| formula | system | theory | remark | result |
|---|---|---|---|---|
| hydroxylated α-Al₂O₃(0001) surface with 15.3 bridging OH groups per nm² | band of the O-H stretch of weakly hydrogen-bonded OH bonded to two Al and Mo (one mode per cell) at the reacting site after the step O-H* + O-MoF5* → (O)2MoF4* + HF (earlier: MoF6 binds at O-H and loses F as HF), 1.4 nm² supercell | r2SCAN+rVV10 | the product may have lower forms | average length of the stretching bonds 0.963 Å; bond-parallel Cartesian force constant k_∥ between the two bonded atoms 48.4 eV/Å²; d_HB(H···O) 2.30 Å |
| gas-phase dissociative electron attachment e⁻ + AlBr3(NHMe2) → AlBr2(NHMe2) + Br⁻ | - | r2SCAN-D4//ωB97X-D3(BJ) | not checked against measurements | thermochemical threshold E_th(0 K) 1.20 eV |
| NH₃(ads) on Ir(111) with an initial acetylacetonate coverage of 3.1 per nm² | 1.61 nm² cell, acac: acetylacetonate | rev-vdW-DF2 | this method missed its lab check on clean surfaces; the layer rearranges into a higher form than its reference, and a lower one may exist; the layer has a lower arrangement that the search missed; the search may have missed a lower arrangement of the layer | adsorbate binding energy (negative = attractive) -0.84 eV |
| Ti(OiPr)4 adsorbed on hydroxylated monoclinic HfO2(-111), with 2.3 terminal OH, 2.3 bridging OH and 2.3 H2O per nm² | coverage 0.57 per nm², intact | RPBE-D3//r2SCAN+rVV10 | not checked against measurements; a bond of the surface opens | electronic adsorption energy ΔE_ads, exothermic negative -1.65 eV |